The reaction butanal → C4H7O* + H* (as an enolate) on amorphous TiO$_2$ with 4.1×10¹⁴ OH/cm² (supercell area of 1.46 nm²) was studied in r2SCAN+rVV10 (remark: one patch of a glass that a learned potential made), where its Bader charge of the reacting Ti atom at the transition state equals 2.38 e, its Bader charge of the reacting C atom at the transition state equals -0.17 e and its Bader charge of the reacting H atom at the transition state equals 0.46 e.

The reaction HfCp2Me2 → C12H15Hf* + H* (by C-H scission, with the H going to the surface's N; HfCp2Me2 = bis(cyclopentadienyl)dimethylhafnium) on bare TiN(100) (1.16 nm² cell) was studied in r2SCAN+rVV10, where its Bader charge of the reacting Ti atom at the transition state equals 1.86 e, its Bader charge of the reacting N atom at the transition state equals -1.73 e, its Bader charge of the reacting C atom at the transition state equals -0.48 e and its Bader charge of the reacting H atom at the transition state equals 0.32 e.